First-principles data

Crystal, Symmetry, Case, Functional, Remark, Transverse orbital magnetoresistance Δρ/ρ at Bλ = 100 T nm (averaged over three axes) [%], Transverse orbital magnetoresistance Δρ/ρ at Bλ = 1000 T nm (averaged over three axes) [%], Ordinary (orbital) longitudinal magnetoresistance averaged over three axes at a field–mean-free-path product of 100 T nm [%], Ordinary (orbital) longitudinal magnetoresistance averaged over three axes at a field–mean-free-path product of 1000 T nm [%]
Co₂PdTa₄Se₁₂, "C2/m, #12", "r2SCAN structure, axes b < a < c", r²SCAN+SOC + Boltzmann transport with a constant mean free path, "not checked against measurements; without dispersion, so weakly bound layers or chains may lie too far apart; its Fermi surface is small, so slight doping could change this greatly", 5.4, 160, 2.6, 48
La₅Cu₄As₄O₄Cl₂, "I4/mmm, #139", r2SCAN structure, PBEsol + Boltzmann transport with a constant mean free path, not checked against measurements, 2.9, 140, 2.1, 18